| Crystal | Space group | Method | Compression modulus [GPa] |
|---|---|---|---|
| ZrSn3 | Cmcm | DFT-r2SCAN | 79 |
| La2 Ni2 Y1 | Cmmm | DFT-r2SCAN | 54 |